{"compound": "β-germanium(IV) nitride", "space_group": "P6₃/m, No. 176", "method": "r2SCAN", "electron density of states mass [m_e]": 0.26, "effective density of conduction states at 300 K [per cm³]": 3.3e+18, "distance to the next conduction band [eV]": 1.30, "hole mass [m_e]": 3.1, "hole density of states mass [m_e]": 5.8, "effective density of valence states at 300 K [per cm³]": 3.5e+20}
{"compound": "CaGaGe₃", "space_group": "P2₁/m, No. 11", "method": "r2SCAN", "states at the Fermi level [per eV per atom]": 0.20}
{"compound": "Tl₂PdPt₃S₆", "space_group": "P-3m1, No. 164", "method": "r2SCAN", "electron mass (in the ab plane) [m_e]": 0.46, "electron mass (along c) [m_e]": 0.26}
{"compound": "TiSn₂V₃(PO₄)₆", "space_group": "P1, No. 1", "method": "HSE06", "sizes of the largest moments within atomic spheres (V) [μB]": 1.49}
{"compound": "Pb(OH)I", "space_group": "Pnma", "method": "r2SCAN", "bulk over shear modulus": 2.22, "longitudinal sound speed [km/s]": 2.45, "transverse sound speed [km/s]": 1.30, "mean sound speed [km/s]": 1.45, "Debye temperature [K]": 154, "minimum lattice thermal conductivity [W/(m K)]": 0.36}
{"compound": "K₂PaUSe₄", "space_group": "P2/m, No. 10", "method": "r2SCAN+rVV10", "sizes of spin moments (with spin-orbit coupling, Pa) [μB]": 1.20, "sizes of spin moments (with spin-orbit coupling, U) [μB]": 2.51}
{"compound": "MgMnSc₄S₈", "space_group": "R3m, No. 160", "method": "r2SCAN", "quadrupole coupling size (Mn) [MHz]": 0.535, "highest NQR line (Mn) [MHz]": 0.161}
{"compound": "PtIrS₄", "space_group": "C2/m, No. 12", "method": "r2SCAN+rVV10", "unscreened plasma energy of free electrons [eV]": 3.53, "least unscreened plasma energy over polarisations [eV]": 2.64, "lowest plasmon [eV]": 22.61, "sunlight absorbed by an opaque piece [%]": 57, "daylight through a 10 nm film [%]": 35, "width of hyperbolic range [eV]": 0.00}